DFT results

ωB97M-V//r2SCAN+rVV10 predicts that HCl on Si(100)-(2×1) bearing a NH2–H pair on every dimer in the same-side (non-alternating) arrangement along the row (coverage 0.85 per nm², reacted: split into Cl (unbound) and H (on N), 1 Cl-H bond opened) (remark: not checked against measurements; other products may be lower) has an adsorption energy with surface reaction, referenced to the gas-phase molecule (exothermic negative) of -0.90 eV.

rev-vdW-DF2//r2SCAN+rVV10 gives NF3 adsorbed on α-cristobalite SiO2(101) with a mixed termination of 2.4 trimethylsiloxy and 2.4 OH nm⁻² (coverage 0.61 per nm², reacted: split into CH3NF2 (with CH3 from the surface, unbound) and F (on Si), 1 F-N bond opened) (remark: not checked against measurements; one of several forms of this termination; other products may be lower) an adsorption energy with surface reaction, referenced to the gas-phase molecule (exothermic negative) of -3.53 eV.